{"compound": "ZrB2", "space_group": "P6/mmm", "system": "C trapped at a vacancy of Zr, C next to 3 B, host B displaced off the lattice sites", "method": "r²SCAN", "C vibrational energy ħω (lowest of three modes, frozen host lattice) [meV]": 58, "intermediate ħω of the three localized C modes in a rigid host lattice [meV]": 69, "energy of the highest of the three local vibrational modes of C in a frozen host lattice [meV]": 78}
{"compound": "divanadium nitride (V2N)", "space_group": "P-31m, no. 162", "system": "interstitial carbon diffusion, on the way C takes a site of N and pushes that atom out, at the highest saddle for diffusion in three dimensions, C next to 6 V", "method": "r²SCAN", "vibrational quantum of C for the lower of two modes orthogonal to the reaction coordinate (rigid host) [meV]": 59, "ħω of C (stiffer of two modes perpendicular to the path, fixed host) [meV]": 124}